First-principles data

formula  symmetry  case  theory  remark  result
aqueous-phase rupture of the Si–O linkage by the HF/H3O⁺ pair in zirconium silicate modeled as the cluster Si(OH)3-OZr(OH)3  -  1 M pre-complexed etchant, +3 explicit H2O, associative route  ωB97M-V/C-PCM//B3LYP-D4  this method missed its lab check; the change with temperature is unreliable; the metal has fewer neighbors than in many solids, so may react far more easily than its film; the metal may hold too few waters; forms with a further bridge, which can be much lower, were left out  log10 of the Eyring rate constant per bond (s⁻¹) at 80 °C and 1 M preassociated etchant 6.4
the gas-phase abstraction WCl5 + CH3 → WCl4 + CH3Cl  -  -  PW6B95-D3(BJ)//ωB97X-D3(BJ)  the same calculation in ωB97M-V missed its lab check on transition metals' reaction enthalpies; strong spin-orbit coupling is left out  ΔrH(298 K) -94.0 kJ/mol
α-cristobalite SiO2(101) with 4.9 single silanols per nm²  -  Al atom (in C2H8AlHfO3; bonded to 2 O and 2 C) of the adsorbed product of the step Hf-O-H* + AlMe3 → Hf-O-AlMe2* + CH4 (earlier: HfCl4 binds at O-H and loses Cl as HCl, then H2O replaces the grafted group's Cl with OH, releasing HCl (three times)), coverage 0.61 per nm²  r2SCAN on r2SCAN+rVV10 geometries  the product may have lower forms  ground-state q_Bader(Al) 2.36 e; final-state partial charge on Al from Bader analysis, including the charge of the core hole 2.56 e; extra electrons in the adsorbate's Bader volumes with the core hole relative to the ground state (overestimate of charge transfer) 0.12
CO-covered Co(0001)  -  slab cell with a surface area of 0.85 nm²  optB88-vdW//rev-vdW-DF2  not checked against measurements  E_ads per adsorbate at 1.2 nm⁻² (average, negative = bound) -1.71 eV; E_ads per adsorbate at 4.7 nm⁻² (average, negative = bound) -1.75 eV; E_ads per adsorbate at 7.1 nm⁻² (average, negative = bound) -1.75 eV; E_ads per adsorbate at 9.4 nm⁻² (average, negative = bound) -1.75 eV; E_ads per adsorbate at 10.6 nm⁻² (average, negative = bound) -1.64 eV; E_ads per adsorbate at 11.8 nm⁻² (average, negative = bound) -1.58 eV
reaction NbF5(g) + SiH2Cl2(g) → Nb(SiHCl2)F4(g) + HF(g)  -  -  ωB97M-V//ωB97X-D3(BJ)  not checked against measurements  ΔrH(298 K) 159.6 kJ/mol; molar Gibbs energy change on reaction at 100 °C and a pressure of 1 bar 160.3 kJ/mol; molar Gibbs energy change on reaction at 200 °C and a pressure of 1 bar 161.1 kJ/mol; molar Gibbs energy change on reaction at 300 °C and a pressure of 1 bar 161.8 kJ/mol; molar Gibbs energy change on reaction at 400 °C and a pressure of 1 bar 162.5 kJ/mol
LaIr2Ge2  P4/nmm, #129  at the r2SCAN equilibrium geometry  HSE06  -  specific Sharvin conductance, (001) plane 0.177 ×10¹⁵ S/m²; specific Sharvin conductance, (100) plane 0.545 ×10¹⁵ S/m²; specific Sharvin conductance, (110) plane 0.530 ×10¹⁵ S/m²; specific Sharvin conductance, (101) plane 0.515 ×10¹⁵ S/m²; specific Sharvin conductance, (111) plane 0.514 ×10¹⁵ S/m²
reaction Si2H6* → SiH3SiH2* + H* on Si-terminated CoSi2(111) precovered with 5.4 SiCl per nm²  -  slab cell with a surface area of 1.12 nm²  RPBE//rev-vdW-DF2  -  Ea,rev (from separately adsorbed products) 1.17 eV; ETS − E(gas-phase reactant) 1.23 eV
tetragonal (P42/nmc) Hf0.5Zr0.5O2 with Al on 12.5% of the cation sites, Ti on 6.25% of the cation sites and compensating vacancies on 3.12% of the O sites  -  stress-free, one quasi-random Hf13Zr13Al4Ti2O62 cell  r2SCAN+rVV10  -  effective CN of Ti 4.7; average length of bonds to Ti 1.908 angstrom; effective CN of O 3.0; average length of bonds to O 2.062 angstrom